1. TiNb (space group P4/nmm): GGA-PBEsol electronic DOS in a window of about ±0.2 eV centered on the Fermi energy 1.671 states/eV per atom, average vF 3.274 10⁵ m/s
2. GaFe6 (space group No. 166): GGA-PBEsol lowest ω_opt(Γ) (< 0 if imaginary) 153.9 1/cm